Computed values

AgZn2AlSe4 [I-42m] by G0W0 with spin-orbit coupling -> computed band gap 2.49 eV
InTe2(130) surface [Cmcm] by r²SCAN -> adsorption energy of whole H2O in r2SCAN -0.48 eV
InBF4 (indium(I) tetrafluoroborate) [Pnma] by r²SCAN -> energy of formation -2.73 eV per atom
Ag3PTe4 [Pmn21], (110) surface by r²SCAN (remark: on (110), next to Te) -> barrier to splitting gaseous H2 in r2SCAN 1.431 eV, energy of H2's fragments side by side in r2SCAN 1.35 eV, transition-state energy for splitting H2 in r2SCAN 1.43 eV
Sr6BeSi6O18 [P1] by r²SCAN -> energy of formation -3.08 eV per atom
Ca3Ga2N4 [C2/c] by TASK -> computed band gap 3.48 eV
Ba3AlSb3 [Cmce] by r²SCAN+rVV10 -> net moment 0.00 μB per atom
BaGeN2 [Cmce], spin polarization neglected by r²SCAN+rVV10 -> density 6.01 g/cm³, cohesive energy 4.71 eV/atom
Sr2PtTiO6 [I4/m] by HSE06 -> volume 11.9 Å³ per atom
ordered Mg0.5Cd0.5GeAs2(100) surface [I-4] by r²SCAN (remark: on (100), C next to Cd, O to Cd and Ge) -> barrier to splitting gaseous CO2 in r2SCAN 0.728 eV, energy of CO2's fragments side by side in r2SCAN 0.36 eV, transition-state energy for splitting CO2 in r2SCAN 0.73 eV
Rb2CdSnTe4 [I-42m] by HSE06+D3 -> computed least direct gap 1.85 eV, computed band gap with spin-orbit coupling 1.23 eV, density 5.62 g/cm³, energy above competing phases -40 meV/atom
KAuHg [Pnma] by r²SCAN -> bulk modulus 32 GPa